bare Mo(110), Mo atom (in C5MoO5; bonded to 5 C, and to 2 Mo of the surface) of the adsorbed product of the step Mo(CO)6 → Mo(CO)5* + CO*, coverage 0.89 per nm²
functional: RPBE ΔSCF on r2SCAN+rVV10 geometries
remark: its lab check passed, but had no case like this; the product may have lower forms; less sure for a transition metal in a compound
binding energy of the Mo 3d5/2 photoemission line (zero at the Fermi level, calibrated using one measured line): 227.80 eV
EB(Mo 3d5/2) − EB(substrate Mo 3d5/2): -0.10 eV